1. amorphous-phase InGaZnO4, O atom (neighbours Zn at 1.91 Å (which has 4 O), Zn at 2.01 Å (5 O), In at 2.18 Å (5 O), In at 2.32 Å (6 O); 1.87 Å from the defect) at an O vacancy holding one H (charge +1; as H on metal; the missing O was bonded to 1 In, 1 Ga and 1 Zn; nearest metals In at 1.9 Å, Ga at 2.3 Å, Zn at 2.4 Å, In at 2.8 Å and In at 3.4 Å): r2SCAN meta-GGA (remark: not checked against measurements; a learned potential made the glass; without the cell's charged background, about 0.2 eV higher per unit of positive charge; with the core hole its sign may differ) initial-state O 1s core-level binding energy shift relative to the O average in the defect-free film 0.32 eV, O 1s binding energy shift without final-state effects, relative to the same atom in the absence of the defect 0.78 eV
2. amorphous InGaZnO_x (In/Ga/Zn molar ratio 1/3/2), O atom (bonded to 2 Ga and 1 Zn; to 3 Ga and 1 Zn without the defect; 3.11 Å from the defect) at an O vacancy holding one H (charge +1; as H on metal; the missing O was bonded to 2 In, 1 Ga and 1 Zn; nearest metals In at 2.1 Å, In at 2.2 Å, Ga at 2.2 Å, Zn at 2.6 Å and Zn at 3.6 Å): r2SCAN meta-GGA (remark: not checked against measurements; a learned potential made the glass; without the cell's charged background, about 0.2 eV higher per unit of positive charge; with the core hole its sign may differ) initial-state O 1s core-level binding energy shift relative to the O average in the defect-free film 0.18 eV, O 1s binding energy shift without final-state effects, relative to the same atom in the absence of the defect 0.06 eV
3. non-crystalline In-Ga oxide of metal composition In:Ga = 1:1, O atom (bonded to 2 In and 1 Ga; 3.16 Å from the defect) at interstitial H (charge -1; as H on metal; nearest metals In at 1.8 Å, Ga at 2.7 Å, In at 2.8 Å, Ga at 2.9 Å and Ga at 3.1 Å): r2SCAN meta-GGA (remark: not checked against measurements; a learned potential made the glass; usually not the lowest form at this charge; without the cell's charged background, about 0.2 eV higher per unit of positive charge; with the core hole its sign may differ) initial-state O 1s core-level binding energy shift relative to the O average in the defect-free film 0.07 eV, O 1s binding energy shift without final-state effects, relative to the same atom in the absence of the defect 0.06 eV
4. amorphous InGaZnO_x (In/Ga/Zn molar ratio 10/1/1), O atom (neighbours In at 2.11 Å (which has 4 O), In at 2.19 Å (6 O), In at 2.20 Å (5 O); 3.16 Å from the defect) at an O vacancy holding one H (charge -1; as H on metal; the missing O was bonded to 3 In; nearest metals In at 2.1 Å, In at 2.2 Å, In at 2.4 Å, Ga at 2.9 Å and In at 3.5 Å): r2SCAN meta-GGA (remark: not checked against measurements; a learned potential made the glass; it may ionize in a larger cell; metals trap two of the electrons, and in HSE06 such forms are almost never as stable as charge +1; includes a lasting rearrangement of the glass; without the cell's charged background, about 0.2 eV higher per unit of positive charge; with the core hole its sign may differ) initial-state O 1s core-level binding energy shift relative to the O average in the defect-free film -0.28 eV, O 1s binding energy shift without final-state effects, relative to the same atom in the absence of the defect -0.71 eV
5. amorphous In-Ga-Zn oxide (In:Ga:Zn = 5:1:6), O atom (bonded to 2 In, 1 Ga and 1 Zn; to 1 In, 1 Ga and 1 Zn without the defect; 2.49 Å from the defect) at interstitial H (charge -1; as H on metal; nearest metals Ga at 1.6 Å, Ga at 2.4 Å, Zn at 2.4 Å, Zn at 2.9 Å and In at 3.2 Å): r2SCAN meta-GGA (remark: not checked against measurements; a learned potential made the glass; usually not the lowest form at this charge; without the cell's charged background, about 0.2 eV higher per unit of positive charge; with the core hole its sign may differ) initial-state O 1s core-level binding energy shift relative to the O average in the defect-free film -0.10 eV, O 1s binding energy shift without final-state effects, relative to the same atom in the absence of the defect -0.31 eV
6. non-crystalline In-Ga oxide of metal composition In:Ga = 1:2, O atom (bonded to 2 In and 1 Ga; 3.11 Å from the defect) at an O vacancy holding one H (charge +1; as H on metal; the missing O was bonded to 4 In; nearest metals In at 2.1 Å, In at 2.2 Å, In at 2.3 Å, Ga at 3.3 Å and In at 3.6 Å): r2SCAN meta-GGA (remark: not checked against measurements; a learned potential made the glass; without the cell's charged background, about 0.2 eV higher per unit of positive charge; with the core hole its sign may differ) initial-state O 1s core-level binding energy shift relative to the O average in the defect-free film -0.22 eV, O 1s binding energy shift without final-state effects, relative to the same atom in the absence of the defect 0.04 eV
7. amorphous In-Ga-Zn oxide (In:Ga:Zn = 1:2:1), O atom (bonded to 1 In, 1 Ga and 2 Zn; 2.78 Å from the defect) at an O vacancy (charge +2; the missing O was bonded to 3 Ga; nearest metals Ga at 2.0 Å, Ga at 2.1 Å, Ga at 2.2 Å, Zn at 2.7 Å and Zn at 3.1 Å): r2SCAN meta-GGA (remark: not checked against measurements; a learned potential made the glass; without the cell's charged background, about 0.2 eV higher per unit of positive charge; with the core hole its sign may differ) initial-state O 1s core-level binding energy shift relative to the O average in the defect-free film 0.36 eV, O 1s binding energy shift without final-state effects, relative to the same atom in the absence of the defect 0.24 eV
8. amorphous In-Ga-Zn oxide (In:Ga:Zn = 2:2:1), O atom (bonded to 3 Ga; 2.66 Å from the defect) at interstitial H (charge +1; as a hydroxyl; nearest metals Ga at 2.3 Å, Ga at 2.5 Å, Ga at 2.5 Å, In at 2.6 Å and Zn at 3.0 Å): r2SCAN meta-GGA (remark: not checked against measurements; a learned potential made the glass; without the cell's charged background, about 0.2 eV higher per unit of positive charge; with the core hole its sign may differ) initial-state O 1s core-level binding energy shift relative to the O average in the defect-free film 0.71 eV, O 1s binding energy shift without final-state effects, relative to the same atom in the absence of the defect 0.21 eV
9. amorphous InGaZnO_x (In/Ga/Zn molar ratio 3/1/2), O atom (bonded to 4 In; 2.83 Å from the defect) at an O vacancy holding one H (charge +1; as H on metal; the missing O was bonded to 4 In; nearest metals In at 2.1 Å, In at 2.3 Å, In at 2.3 Å, In at 2.5 Å and Ga at 3.5 Å): r2SCAN meta-GGA (remark: not checked against measurements; a learned potential made the glass; without the cell's charged background, about 0.2 eV higher per unit of positive charge; with the core hole its sign may differ) initial-state O 1s core-level binding energy shift relative to the O average in the defect-free film 0.13 eV, O 1s binding energy shift without final-state effects, relative to the same atom in the absence of the defect 0.30 eV
10. amorphous In-Ga-Zn oxide (In:Ga:Zn = 2:1:1), O atom (neighbours In at 2.01 Å (which has 4 O), In at 2.09 Å (5 O), In at 2.12 Å (5 O)), defect-free, quenched sample 1: r2SCAN meta-GGA (remark: not checked against measurements; a learned potential made the glass) initial-state O 1s core-level binding energy shift relative to the O average in the defect-free film -0.12 eV
11. amorphous InGaZnO_x (In/Ga/Zn molar ratio 3/2/1), O atom (bonded to 3 In and 1 Ga; 3.17 Å from the defect) at interstitial H (charge +1; as a hydroxyl; nearest metals Ga at 2.4 Å, Ga at 2.7 Å, In at 2.8 Å, Ga at 3.1 Å and Ga at 3.4 Å): r2SCAN meta-GGA (remark: not checked against measurements; a learned potential made the glass; without the cell's charged background, about 0.2 eV higher per unit of positive charge; with the core hole its sign may differ) initial-state O 1s core-level binding energy shift relative to the O average in the defect-free film 0.55 eV, O 1s binding energy shift without final-state effects, relative to the same atom in the absence of the defect 0.24 eV
12. amorphous InGaZnO_x (In/Ga/Zn molar ratio 2/1/2), O atom (bonded to 2 In and 2 Zn; 3.17 Å from the defect) at an O vacancy (charge +2; the missing O was bonded to 2 In and 2 Zn; nearest metals In at 2.4 Å, Zn at 2.7 Å, In at 2.8 Å, Zn at 3.2 Å and In at 3.6 Å): r2SCAN meta-GGA (remark: not checked against measurements; a learned potential made the glass; includes a lasting rearrangement of the glass; without the cell's charged background, about 0.2 eV higher per unit of positive charge; with the core hole its sign may differ) initial-state O 1s core-level binding energy shift relative to the O average in the defect-free film 0.33 eV, O 1s binding energy shift without final-state effects, relative to the same atom in the absence of the defect 0.27 eV
13. non-crystalline In-Ga oxide of metal composition In:Ga = 3:1, O atom (neighbours Ga at 1.85 Å (which has 4 O), In at 2.12 Å (4 O), In at 2.17 Å (6 O)), defect-free, quenched sample 2: r2SCAN meta-GGA (remark: not checked against measurements; a learned potential made the glass) initial-state O 1s core-level binding energy shift relative to the O average in the defect-free film 0.28 eV
14. non-crystalline In-Zn oxide of metal composition In:Zn = 1:3, O atom (bonded to 1 In and 3 Zn; 2.67 Å from the defect) at an O vacancy holding one H (charge +1; as H on metal; the missing O was bonded to 2 In and 2 Zn; nearest metals Zn at 1.8 Å, Zn at 2.3 Å, In at 2.5 Å, In at 2.6 Å and Zn at 2.8 Å): r2SCAN meta-GGA (remark: not checked against measurements; a learned potential made the glass; without the cell's charged background, about 0.2 eV higher per unit of positive charge; with the core hole its sign may differ) initial-state O 1s core-level binding energy shift relative to the O average in the defect-free film 0.17 eV, O 1s binding energy shift without final-state effects, relative to the same atom in the absence of the defect 0.04 eV
15. non-crystalline In-Zn oxide of metal composition In:Zn = 1:1, O atom (bonded to 3 In; 3.55 Å from the defect) at an O vacancy holding two H (charge +2; as one H on metal and a hydroxyl; the missing O was bonded to 4 In; nearest metals In at 2.0 Å, In at 2.1 Å, In at 2.4 Å, In at 2.6 Å and In at 3.5 Å): r2SCAN meta-GGA (remark: not checked against measurements; a learned potential made the glass; without the cell's charged background, about 0.2 eV higher per unit of positive charge; with the core hole its sign may differ) initial-state O 1s core-level binding energy shift relative to the O average in the defect-free film -0.28 eV, O 1s binding energy shift without final-state effects, relative to the same atom in the absence of the defect 0.16 eV
16. non-crystalline In-Zn oxide of metal composition In:Zn = 1:2, O atom (bonded to 1 In and 3 Zn; 3.10 Å from the defect) at an O vacancy holding two H (charge 0; as two H on metals; the missing O was bonded to 2 In and 2 Zn; nearest metals Zn at 1.9 Å, In at 2.1 Å, In at 2.2 Å, Zn at 3.0 Å and Zn at 3.3 Å): r2SCAN meta-GGA (remark: not checked against measurements; a learned potential made the glass; with the core hole its sign may differ) initial-state O 1s core-level binding energy shift relative to the O average in the defect-free film 0.58 eV, O 1s binding energy shift without final-state effects, relative to the same atom in the absence of the defect 0.04 eV
17. amorphous InGaZnO_x (In/Ga/Zn molar ratio 1/1/2), O atom (bonded to 1 In, 1 Ga and 2 Zn; 3.20 Å from the defect) at an O vacancy holding one H (charge +1; as H on metal; the missing O was bonded to 1 In, 1 Ga and 2 Zn; nearest metals In at 2.0 Å, Zn at 2.3 Å, Zn at 2.4 Å, Ga at 2.7 Å and Zn at 3.5 Å): r2SCAN meta-GGA (remark: not checked against measurements; a learned potential made the glass; includes a lasting rearrangement of the glass; without the cell's charged background, about 0.2 eV higher per unit of positive charge; with the core hole its sign may differ) initial-state O 1s core-level binding energy shift relative to the O average in the defect-free film 0.10 eV, O 1s binding energy shift without final-state effects, relative to the same atom in the absence of the defect -0.03 eV
18. amorphous InGaZnO_x (In/Ga/Zn molar ratio 4/2/3), O atom (bonded to 3 In and 1 Zn; 2.62 Å from the defect) at interstitial H (charge -1; as H on metal; nearest metals In at 1.8 Å, In at 2.1 Å, Zn at 2.5 Å, Ga at 2.5 Å and Zn at 3.2 Å): r2SCAN meta-GGA (remark: not checked against measurements; a learned potential made the glass; usually not the lowest form at this charge; without the cell's charged background, about 0.2 eV higher per unit of positive charge; with the core hole its sign may differ) initial-state O 1s core-level binding energy shift relative to the O average in the defect-free film -0.55 eV, O 1s binding energy shift without final-state effects, relative to the same atom in the absence of the defect 0.00 eV
19. amorphous InGaZnO_x (In/Ga/Zn molar ratio 2/1/3), O atom (bonded to 2 In and 1 Zn; 3.09 Å from the defect) at an O vacancy (charge +2; the missing O was bonded to 2 In and 1 Zn; nearest metals Zn at 2.1 Å, In at 2.2 Å, In at 2.3 Å, In at 3.3 Å and Zn at 3.5 Å): r2SCAN meta-GGA (remark: not checked against measurements; a learned potential made the glass; without the cell's charged background, about 0.2 eV higher per unit of positive charge; with the core hole its sign may differ) initial-state O 1s core-level binding energy shift relative to the O average in the defect-free film -0.87 eV, O 1s binding energy shift without final-state effects, relative to the same atom in the absence of the defect 0.29 eV
20. amorphous InGaZnO_x (In/Ga/Zn molar ratio 1/3/6), O atom (bonded to 1 In and 3 Zn; 3.11 Å from the defect) at an O vacancy holding one H (charge +1; as H on metal; the missing O was bonded to 1 Ga and 3 Zn; nearest metals Zn at 1.8 Å, Zn at 1.9 Å, Zn at 2.3 Å, Ga at 2.8 Å and Zn at 3.3 Å): r2SCAN meta-GGA (remark: not checked against measurements; a learned potential made the glass; without the cell's charged background, about 0.2 eV higher per unit of positive charge; with the core hole its sign may differ) initial-state O 1s core-level binding energy shift relative to the O average in the defect-free film -0.28 eV, O 1s binding energy shift without final-state effects, relative to the same atom in the absence of the defect 0.03 eV